At the r2SCAN+rVV10 level, the CdHg2Te2S (310) surface (No. 36) shows a surface energy σ of 0.3 J/m².
According to r²SCAN, the (110) surface of SnGe7 (P-43m) has a surface energy σ of 1.1 J/m².
According to r2SCAN+rVV10, the (120) surface of BaTaO2N (Pmc21) has a surface energy σ of 1.5 J/m².
At the r2SCAN+rVV10 level, the Cd2AgTlTe3 (20-21) surface (No. 194) shows a surface energy σ of 0.3 J/m².
At the r²SCAN level, the (101) surface of Fe2GeO5 (P42/mbc) shows a surface energy σ of 1.1 J/m².
According to r2SCAN+rVV10, the Zn2CdTeSe2 (31-1) surface (No. 9) has a surface energy σ of 0.4 J/m².
According to r²SCAN, the magnesium scandium selenide spinel (310) surface has a surface energy σ of 0.7 J/m².
According to r²SCAN, the GaMn3NbHf (10-12) surface (No. 186) has a surface energy σ of 2.3 J/m².
At the r²SCAN level, the Mg2Y7H10 (109) surface (No. 139) shows a surface energy σ of 1.0 J/m².
According to r²SCAN, the calcium carbonate (11-22) surface (No. 194) has a surface energy σ of 0.6 J/m². When CaCO3 (R-3c) is measured, the surface energy is 0.23 J/m² (experimental).
According to r²SCAN, the Au3AgCs4 (321) surface (No. 229) has a surface energy σ of 0.2 J/m².
According to r2SCAN+rVV10, the cobalt disulfide (110) surface (No. 58) has a surface energy σ of 0.9 J/m².